DFT results

compound & system & method & remark & result \\
\hline
F_O defect in amorphous In$_{2}$O$_{3}$ & at an O site originally bonded to In at 2.17 Å, In at 2.18 Å, In at 2.29 Å, In at 2.37 Å & DD-PBE0 & a learned potential made the glass; not checked against measurements; one site in one model & (−/+) CTL below the CBM -1.24 eV \\
diamond(111), with one H on each top C atom & recoil ejection of CH from the surface, kick along the outward normal to the group CH as a whole, which has 3 C-C bonds to the surface and whose C lies 1.10 Å below the highest atom, 0.88 nm² cell at 0 K, one trajectory after a recoil of 15.74 eV & r2SCAN molecular dynamics & - & max atomic displacement (slab atoms, at the time of CH escape) 0.15 angstrom \\
beta-N$_{4}$Si$_{3}$ & Au interstitial defect (Au$_{\mathrm{i}}$), charge 0, spin 1/2, about C3h symmetry, nucleus: Si with 4 N at 1.72 to 1.75 Å, 3.09 Å from the atom with the most spin, mean of 6 alike & r2SCAN on HSE06 geometries & the isotropic part lacks core polarization & ²⁹Si isotropic hf coupling (A$_{xx}$ + A$_{yy}$ + A$_{zz}$)/3 -0.70 MHz; ²⁹Si dipolar hyperfine coupling T (A∥ = a$_{iso}$ + 2T) -0.56 MHz \\
O-deficient, Ni-doped monoclinic Hf$_{0.5}$Zr$_{0.5}$O$_{2}$ (P21/c), 6.25% of cation sites holding Ni and 3.12% of O sites empty for charge neutrality & stress-free, one quasi-random Hf15Zr15Ni2O62 cell & GGA-PBEsol & not checked against measurements & average high-frequency dielectric constant ε$_{∞}$ 5.18 \\